| formula | symmetry | system | functional | remark | result |
|---|---|---|---|---|---|
| dissociation of adsorbed Si2H6 into 2 adsorbed SiH3 on Mo(110) at a F precoverage of 7.1 nm⁻² | - | supercell area of 1.12 nm² | rev-vdW-DF2 | this method missed its lab check on clean surfaces' barriers; the layer rearranges into a higher form than its reference, and a lower one may exist; an adsorbate has partly split; an adsorbed state may be short-lived; it may split as it lands; further bonds break past the saddle | activation energy (E_a) relative to the adsorbed reactant state 0.25 eV |
| diamond cubic Si | - | N-C pair (NSi–CSi), q = 0, S = 1/2, approximately C_3v symmetry | HSE06 | sensitive to the k-mesh | integrated spin density summed over all C sites 0.57 electrons; integrated spin density summed over all N sites 0.01 electrons; integrated spin density summed over all Si sites 0.42 electrons |
| scandium-doped ZrO2 in the polar Pca2_1 phase, Sc on 6.25% of cation sites with compensating V_O on 1.56% of O sites | - | biaxially strained (-1%) (111) film, single Zr30Sc2O63 SQS, coherent polarization reversal through the tetragonal structure | LDA | not checked against measurements; probably an upper bound | barrier height for polarization switching 24.1 meV per formula unit |
| a 6-atom W cluster on bare GaN(10-10) | - | lowest form found, unreacted with the surface | rev-vdW-DF2 | the same calculation in r2SCAN+rVV10 missed its lab check; a larger cell may hold a lower, longer shape; rests on an intact structure that is metastable against reacting with the surface | detachment energy of one atom to an isolated adatom 2.27 eV; fragmentation energy into adsorbed clusters of 4 and 2 atoms 3.14 eV |
| germanium (100)-(2×1) surface passivated with one OH and one H per dimer, OH groups in a line on one side of the dimer row | - | reaction O-H* + SiH3(NiPr2) → O-SiH3* + HNiPr2 (first ligand exchange), 1.28 nm² supercell | r²SCAN+rVV10 | not checked against measurements | E_ads before reaction (negative = bound) -0.76 eV; reaction energy from separated reactants to separated products -0.71 eV; E(separated products, best site found) − E(separated reactants) -0.77 eV |
| reaction Ni(iPr-amd)2* → Ni(CH3CH(CH3)NC(CH3)NC(CH3)CH3)(iPr-amd)* + H* on Al/Ni-terminated NiAl(110) precovered with 0.6 iPr-amd per nm² | - | 1.64 nm² cell, iPr-amd: N,N'-diisopropylacetamidinate | harmonic transition-state theory on rev-vdW-DF2 | this method missed its lab check on clean surfaces' barriers; may be too fast, as any rise to the separated fragments isn't counted | 200 °C forward rate constant, log10(k/s⁻¹) 2.1; 300 °C forward rate constant, log10(k/s⁻¹) 3.9; 400 °C forward rate constant, log10(k/s⁻¹) 5.2; log₁₀ of the reaction probability per gas-surface collision at 300 °C, without blocking by the layer -5.7 |
| CpH on Ru(10-15) | - | - | r²SCAN+rVV10//rev-vdW-DF2 | the same calculation in rev-vdW-DF2 missed its lab check on binding energies | adsorption Gibbs free energy ΔG_ads(T, p) at T = 200 °C and p = 10 Pa, harmonic approximation -1.85 eV; adsorption Gibbs free energy ΔG_ads(T, p) at T = 300 °C and p = 10 Pa, harmonic approximation -1.58 eV; adsorption Gibbs free energy ΔG_ads(T, p) at T = 400 °C and p = 10 Pa, harmonic approximation -1.31 eV |
| VRh3 | Pm-3m | - | LAK | not checked against measurements | product of bulk resistivity and electron mean free path, ρ₀λ, for constant mean free path 9.41 ×10⁻¹⁶ Ω m² |
| nitrogen-on-oxygen substitutional defect in InGaZnO4 (amorphous, 270 K/ps cooling) | - | O position with first-shell Zn at 1.87, 1.98 Å and In at 2.08, 2.22 Å in the undefected host, E_F at the CB minimum, (1/2)N2 and (1/2)O2 as energy references | DD-PBE0 | a learned potential made the glass; not checked against measurements, and a related check on crystals missed; one site in one model; includes a lasting rearrangement of the glass | formation energy at charge +1 5.86 eV |
| atomic H adsorbed on bare InP(110) | - | coverage 0.68 per nm² | r²SCAN+rVV10 | - | minimum H-P distance between adsorbate H and surface P 1.42 Å |
| amorphous HfO2 surface with an OH density of 6.7 nm⁻² | - | reaction O-H* + Hf(NMe2)4 → O-Hf(NMe2)3* + HNMe2 (Hf(NMe2)4 = tetrakis(dimethylamido)hafnium) at a full inhibitor layer of butanethiol (bound by BuSH + OH* → C4H9S* + H2O; 3.3 per nm²), less one molecule per cell,, surface cell area 1.19 nm² | ωB97M-V//r²SCAN+rVV10 | not checked against measurements; one patch of a glass that a learned potential made; the separated products may be too high | reaction energy from the separated reactants to the separated products -1.72 eV |
| gas-phase reaction In(OtBu) → In + OtBu | - | - | PBE0-D3(BJ) | not checked against measurements; spin-orbit coupling is treated only roughly | BDE at 298 K 325.5 kJ mol⁻¹; ΔrS(298 K, 1 bar) 115 J/(mol K) |
| amorphous In-Ga-Zn-O (In:Ga:Zn = 1:1:4) | - | O atom (neighbours Ga at 1.88 Å (which has 5 O), Zn at 1.93 Å (4 O), In at 2.06 Å (5 O)), defect-free, melt-quenched sample 1 | r²SCAN | not checked against measurements; a learned potential made the glass | O 1s binding energy shift in the initial-state approximation, relative to the O mean in the pristine film -0.32 eV |
| SiMe3Cl adsorbed on bare α-Al2O3(0001) | - | coverage 0.73 per nm², reacted: split into SiC3H9 (on O) and Cl (on Al), 1 Si-Cl bond opened | RPBE-D3//r²SCAN+rVV10 | not checked against measurements; other products may be lower | ΔE_ads, reactive, from the gas phase (exothermic < 0) -1.94 eV |
| ring scission of cyclo[CCCHCHCH]* giving the open chain CCHCHCHC* on Al-terminated Al3Ti(110) | - | - | rev-vdW-DF2 | not checked against measurements | ΔE_rxn (species adsorbed separately) 0.36 eV |
| isolated neutral As–Lu diatomic system | - | lowest state found, E(AB) − E(A) − E(B) | scalar-relativistic LDA | not checked against measurements | V(r = 1.4 Å) 28.06 eV; V(r = 1.5 Å) 17.33 eV; V(r = 1.6 Å) 10.18 eV; V(r = 1.8 Å) 1.795 eV; V(r = 2 Å) -2.081 eV; V(r = 2.2 Å) -3.563 eV |
| AlB2-type NbB2 | - | - | optB88-vdW//rev-vdW-DF2 | not checked against measurements | harmonic formation free energy at 200 °C -0.679 eV/atom; harmonic formation free energy at 300 °C -0.677 eV/atom; harmonic formation free energy at 400 °C -0.676 eV/atom |
| slab model of the monoclinic HfO2 (-111) surface (P21/c, free-standing, 6 cation layers) | - | bare, doped with 1 Nb for Hf and 1 N for O per 44 Å² cell, dopants in the outermost cation layer | PBEsol on r²SCAN+rVV10 geometries | not checked against measurements | solution energy (taking up monoclinic NbON and giving off monoclinic HfO2) 0.079 eV per Nb; ΔE_vac(doped) − ΔE_vac(undoped) with ΔE_vac taken as dopant-side face minus far face -0.19 eV |
| SiBr4 adsorbed on Si-terminated HfSi(210) (axes b < c < a) | - | - | rev-vdW-DF2 | this method missed its lab check | adsorbate binding energy (negative = attractive) -0.91 eV; formation energy relative to HBr(g), SiH4(g) and H2(g) -3.90 eV |
| Lu-doped wurtzite AlN with Lu on 8.33% of cation sites | - | (0001) film with ε_xx = ε_yy = +2% in the film plane, one Al44Lu4N48 SQS supercell, all dipoles reversed together via the layered hexagonal structure | r²SCAN+rVV10 | this method missed its lab check; real films switch at far lower fields | intrinsic E_c from the steepest slope of the path (forward) 26.8 MV/cm; ideal coercive field from the steepest point of the switching energy profile, backward 26.8 MV/cm |
| clean (010) face of orthorhombic NiSi (Pnma, shortest axis b) | - | surface Ni atom (bonded to 4 Si, and to Cl of the adsorbate; 0.2 Å above the adsorbate-free surface's top heavy atom) beside reacted SiHCl3 (split into Cl2HSi (on Ni and Si) and Cl (on Si)), surface coverage 0.89 nm⁻² | r²SCAN ΔSCF on r²SCAN+rVV10 geometries | its lab check passed, but had no case like this; the thin slab distorts; the surface is metastable, as it has a lower form; other products may be lower | Ni 2p3/2 relative binding energy (substrate line set to zero) -0.91 eV; initial-state Ni 2p3/2 chemical shift referenced to the substrate signal -0.92 eV; final-state contribution to the Ni 2p3/2 core-level shift relative to the substrate peak 0.01 eV |
| a free-standing (001) film of 6 cation layers cut from polar orthorhombic (Pca21) ZrO2 | - | polar axis c, 1×2 cell, with 2 × (OH⁻ added on the positive face and H⁺ added on the negative face), doped with 1 Al for Zr and 1 interstitial H per 53 Å² cell, dopants in the outermost cation layer at the polarization's negative face | PBEsol on r²SCAN+rVV10 geometries | not checked against measurements | energy to incorporate Al from α-Al₂O₃ and H2O while expelling monoclinic ZrO2 -0.785 eV per Al |
| Ta-substituted orthorhombic Pca2_1 ZrO2 (Ta on 12.5% of cation sites) compensated by vacancies on 3.12% of cation sites | - | zero stress, one Zr27Ta4O64 special quasirandom structure (SQS) | LDA | - | mean static dielectric constant at fixed strain 25.8; clamped static relative permittivity along a (long axis) 22.2; constant-strain static dielectric constant, b-axis component 27.8; static dielectric constant parallel to the polarization axis c at constant strain 27.4 |
| the gas-phase dissociative ionization e⁻ + Sr(allyl)2 → Sr(allyl) + allyl⁺ + 2 e⁻ | - | - | r²SCAN-D4//ωB97X-D3(BJ) | not checked against measurements | thermochemical reaction threshold ΔE(0 K) 10.58 eV |